Q: What does GGA-PBEsol give for rhombohedral Sr5Al (space group #155) (cell parameters taken from Sr5Mg)?
A: The orientationally averaged unscreened plasma frequency is 1.835 eV, the ω_p (basal plane) is 1.688 eV, the ħω_p,c is 2.099 eV, the bulk resistivity × MFP, directional mean is 30.22 10⁻¹⁶ Ω m², the basal-plane resistivity scaling figure of merit (ρ_0λ) is 37.05 10⁻¹⁶ Ω m² and the ρλ along the c-axis is 22.08 10⁻¹⁶ Ω m².